Computed values

With vdW-DF, we obtain for H substituting for O (1-fold site) in α-vanadia (1 in every 20 substituted) a total magnetization of the cell of 1 μB and a largest single-site spin moment (m_max) of 0.242 μB. Calculations on Ti substituting for Sb (6-fold site) in rhombohedral Sb₄Te₃ [R3̄m] (1 in every 16 substituted) with PBEsol (remark: doubtful: the moment doesn't fit the electron count, so bands are partly filled on this k-mesh) yield a total magnetization of the cell of 0.856 μB and a largest single-site spin moment (m_max) of 0.698 μB. Calculations on Bi substituting for Mo (site 1 of 2) in WMoS3Se [Imm2] (1 in 4) with BEEF-vdW (remark: doubtful) yield a total magnetization of the cell of 0.250 μB and a largest single-site spin moment (m_max) of 0.080 μB. Calculations on the neutral Br vacancy in orthorhombic BrCl (bromine(I) chloride) [Cmcm] (32-atom supercell) with PBEsol+D3(BJ) (remark: doubtful: the moment doesn't fit the electron count, so bands are partly filled on this k-mesh) yield a total magnetization of the cell of 0.709 μB and a largest single-site spin moment (m_max) of 0.070 μB. With HSE06, we obtain for the neutral Cd vacancy in tetragonal CdSnWO₆ [P4₂nm] (36-atom supercell) a total magnetization of the cell of 2 μB and a largest single-site spin moment (m_max) of 0.519 μB. Calculations on the neutral Fe self-interstitial in orthorhombic CaFeOSe [Pnma] (32-atom supercell) with r2SCAN+rVV10 yield a total magnetization of the cell of 2 μB and a largest single-site spin moment (m_max) of 3.281 μB. With PBEsol, we obtain for Ir substituting for Ca in titanite-type CaGe₂O₅ [C2/c] (1 in every 4 substituted) a total magnetization of the cell of 1 μB and a largest single-site spin moment (m_max) of 0.546 μB. With r2SCAN+D3(BJ)-ATM, we obtain for a neutral Mo-on-Te antisite (site 1 of 3) in Mo4S5Te3 [Pm] (24-atom cell) a total magnetization of the cell of 2 μB and a largest single-site spin moment (m_max) of 1.828 μB. With r²SCAN, we obtain for the neutral vanadium vacancy (site 3 of 3) in monoclinic KV₅S₈ [C2/m] (28-atom supercell) a total magnetization of the cell of 15 μB and a largest single-site spin moment (m_max) of 1.735 μB. With r²SCAN, we obtain for Fe substituting for Cu (site 1 of 3) in γ-cupric molybdate [P1̄] (1 in every 6 substituted) (remark: doubtful) a total magnetization of the cell of 9 μB. Calculations on Cd substituting for Ni in tetragonal FePt₂Ni [P4/mmm] (1 in every 8 substituted) with PBEsol (remark: doubtful) yield a total magnetization of the cell of 36.4 μB. Calculations on Co substituting for Pd in monoclinic MnFe₃PdNi [Pm] (1 in every 6 substituted) with HSE06 (remark: doubtful: a reported test of magnetic order or of stability may not show what is said of it) yield a total magnetization of the cell of 88.82 μB and a largest single-site spin moment (m_max) of 3.946 μB. With HSE06, we obtain for Nb substituting for Mg in trirutile-type MgBi₂O₆ (1 in every 4 substituted) (remark: doubtful) a total magnetization of the cell of 0.250 μB and a largest single-site spin moment (m_max) of 0.027 μB. Calculations on the neutral Ba vacancy (site 1 of 2) in trigonal Ba₃Ti₂MnO₉ [P3̄m1] (45-atom supercell) with r2SCAN+rVV10 (remark: doubtful) yield a total magnetization of the cell of 7.009 μB. With r²SCAN, we obtain for Cu substituting for Si (site 2 of 2) in pseudowollastonite-type strontium metasilicate (1 in every 6 substituted) a total magnetization of the cell of 3 μB and a largest single-site spin moment (m_max) of 1.068 μB. Calculations on Cd substituting for Al (site 1 of 2) in rhombohedral ordered In₁.₅Al₀.₅O₃ [R3̄] (1 in every 4 substituted) with HSE06 yield a total magnetization of the cell of 1 μB and a largest single-site spin moment (m_max) of 0.110 μB.